{"compound": "SnZnSe2", "space_group": "P63mc", "method": "SevenNet-0 (machine-learned potential)", "remark": "doubtful: it includes the strain energy of another functional's geometry", "formation energy per atom [eV/atom]": -0.43}
{"compound": "CsZnSbBr₄Cl₂", "space_group": "C2", "method": "r2SCAN+D3(BJ)", "formation energy per atom [eV/atom]": -1.32}
{"compound": "Cu₃In₂Te₂", "space_group": "R3̄m", "method": "AM05", "remark": "doubtful: it includes the strain energy of another functional's geometry", "formation energy per atom [eV/atom]": 0.02}
{"compound": "HfMnIrRh", "space_group": "F4̄3m", "method": "DFT (PBEsol)", "formation energy per atom [eV/atom]": -0.55}